Calculated properties

* Co$_2$ZnSi in Fm$\bar{3}$m, no. 225: r2SCAN modulus of rigidity 101 GPa, Young modulus 262 GPa
* LaMnSbO$_6$ in P312, no. 149: r2SCAN modulus of rigidity 61 GPa, Young modulus 161 GPa
* Na2NiH5 in P4/nmm: r2SCAN modulus of rigidity 15 GPa, Young modulus 38 GPa
* FeNi$_4$ in I4/m, no. 87: r2SCAN modulus of rigidity 94 GPa, Young modulus 245 GPa
* Sc$_2$Mn$_{12}$GaGe$_{11}$ in P$\bar{6}$m2, no. 187: r2SCAN modulus of rigidity 97 GPa, Young modulus 234 GPa
* MnRhBi$_3$ in Cmmm, no. 65: r2SCAN modulus of rigidity 10 GPa, Young modulus 28 GPa
* MoMn2B4 in Immm: r2SCAN modulus of rigidity 205 GPa, Young modulus 488 GPa
* CoRu$_3$ in P$\bar{6}$m2, no. 187: r2SCAN modulus of rigidity 161 GPa, Young modulus 408 GPa